Simulation summary

magnesium manganese vanadium oxide MgMnV4O12 (C2, #5)
functional: r2SCAN+U shifted to the HSE06 gap
direct absorption onset at α = 1 μm⁻¹: 2.87 eV
calculated blueshift of the absorption onset from the bandgap: 0.03 eV
direct absorption onset at α = 10 μm⁻¹: 3.08 eV
direct contribution to the absorption coefficient at 589 nm: 0.00 per μm
limiting efficiency of a 0.5-micrometre-thick solar cell based on the direct absorption spectrum: 6.0 %

magnesium cadmium chloride MgCd5Cl12 (C2/m, #12)
functional: r2SCAN+rVV10 shifted to the HSE06 gap
direct absorption onset at α = 1 μm⁻¹: 5.30 eV
calculated blueshift of the absorption onset from the bandgap: 0.16 eV
direct absorption onset at α = 10 μm⁻¹: 5.98 eV
direct contribution to the absorption coefficient at 589 nm: 0.00 per μm
limiting efficiency of a 0.5-micrometre-thick solar cell based on the direct absorption spectrum: 0.0 %

calcite-type MgCO3
functional: r2SCAN shifted to the HSE06 gap
direct absorption onset at α = 1 μm⁻¹: 7.75 eV
calculated blueshift of the absorption onset from the bandgap: 0.59 eV
direct absorption onset at α = 10 μm⁻¹: 8.16 eV
direct contribution to the absorption coefficient at 589 nm: 0.00 per μm
limiting efficiency of a 0.5-micrometre-thick solar cell based on the direct absorption spectrum: 0.0 %

CoAl2O4 (P3m1)
functional: r2SCAN+U shifted to the HSE06 gap
direct absorption onset at α = 1 μm⁻¹: 4.79 eV
calculated blueshift of the absorption onset from the bandgap: 0.41 eV
direct absorption onset at α = 10 μm⁻¹: 6.88 eV
direct contribution to the absorption coefficient at 589 nm: 0.00 per μm
limiting efficiency of a 0.5-micrometre-thick solar cell based on the direct absorption spectrum: 0.0 %

C11H19NO (P-1, #2)
functional: r2SCAN+rVV10 shifted to the HSE06 gap
direct absorption onset at α = 1 μm⁻¹: 4.09 eV
calculated blueshift of the absorption onset from the bandgap: 0.10 eV
direct absorption onset at α = 10 μm⁻¹: 4.13 eV
direct contribution to the absorption coefficient at 589 nm: 0.00 per μm
limiting efficiency of a 0.5-micrometre-thick solar cell based on the direct absorption spectrum: 0.0 %

sodium lithium iodide NaLi4I5 (I4/mmm, #139)
functional: r2SCAN+rVV10 shifted to the HSE06 gap
direct absorption onset at α = 1 μm⁻¹: 5.19 eV
calculated blueshift of the absorption onset from the bandgap: 0.03 eV
direct absorption onset at α = 10 μm⁻¹: 5.80 eV
direct contribution to the absorption coefficient at 589 nm: 0.00 per μm
limiting efficiency of a 0.5-micrometre-thick solar cell based on the direct absorption spectrum: 0.0 %

zinc palladium fluoride Zn2PdF8 (C2/m, #12)
functional: r2SCAN shifted to the HSE06 gap
direct absorption onset at α = 1 μm⁻¹: 3.86 eV
calculated blueshift of the absorption onset from the bandgap: 0.14 eV
direct absorption onset at α = 10 μm⁻¹: 4.08 eV
direct contribution to the absorption coefficient at 589 nm: 0.00 per μm
limiting efficiency of a 0.5-micrometre-thick solar cell based on the direct absorption spectrum: 0.1 %

CaZr(BO3)2 (R-3, #148)
functional: r2SCAN shifted to the HSE06 gap
direct absorption onset at α = 1 μm⁻¹: 6.33 eV
calculated blueshift of the absorption onset from the bandgap: 0.04 eV
direct absorption onset at α = 10 μm⁻¹: 6.79 eV
direct contribution to the absorption coefficient at 589 nm: 0.00 per μm
limiting efficiency of a 0.5-micrometre-thick solar cell based on the direct absorption spectrum: 0.0 %

CsPu(SO4)2 (P-1, #2)
functional: r2SCAN shifted to the HSE06 gap
direct absorption onset at α = 1 μm⁻¹: 6.42 eV
calculated blueshift of the absorption onset from the bandgap: 2.63 eV
direct absorption onset at α = 10 μm⁻¹: 6.68 eV
direct contribution to the absorption coefficient at 589 nm: 0.00 per μm
limiting efficiency of a 0.5-micrometre-thick solar cell based on the direct absorption spectrum: 0.0 %

NaDyNiWO6 (P21, #4)
functional: r2SCAN+U shifted to the HSE06 gap
remark: 4f levels left out
direct absorption onset at α = 1 μm⁻¹: 4.45 eV
calculated blueshift of the absorption onset from the bandgap: 0.08 eV
direct absorption onset at α = 10 μm⁻¹: 4.70 eV
direct contribution to the absorption coefficient at 589 nm: 0.00 per μm
limiting efficiency of a 0.5-micrometre-thick solar cell based on the direct absorption spectrum: 0.0 %

Li6AtBr5 (C2/m, #12)
functional: r2SCAN shifted to the HSE06 gap+SOC
direct absorption onset at α = 1 μm⁻¹: 4.64 eV
calculated blueshift of the absorption onset from the bandgap: 0.15 eV
direct absorption onset at α = 10 μm⁻¹: 5.49 eV
direct contribution to the absorption coefficient at 589 nm: 0.00 per μm
limiting efficiency of a 0.5-micrometre-thick solar cell based on the direct absorption spectrum: 0.0 %

Rb2S2 (P-62m)
functional: r2SCAN+rVV10 shifted to the HSE06 gap
direct absorption onset at α = 1 μm⁻¹: 3.65 eV
calculated blueshift of the absorption onset from the bandgap: 0.98 eV
direct absorption onset at α = 10 μm⁻¹: 4.67 eV
direct contribution to the absorption coefficient at 589 nm: 0.00 per μm
limiting efficiency of a 0.5-micrometre-thick solar cell based on the direct absorption spectrum: 2.7 %